First-principles data

crystal, symmetry, functional, result
Co2FePd, #129, DFT (PBEsol), magnetic moment per atom 1.61 μ_B/atom
RuPd2Au6, #71, AM05, spin polarisation of the electronic states near the Fermi level -55.71 %
LiTaPtZn, #216, PET-OMat-S (machine-learned potential), "speed of sound (longitudinal, polycrystalline) 4.444 km s⁻¹; polycrystalline shear wave velocity 2.315 km s⁻¹; elastic-constant Debye temperature T_D 314.6 K"
AuNiO2, #15, r2SCAN meta-GGA, density 10.30 g/cm3; nearest-neighbor distance averaged over all atoms 1.944 Å; cell length a 12.35 Å; length of lattice vector b 3.007 Å; cell parameter along the c axis 5.273 Å; β angle of the conventional unit cell 108.7 deg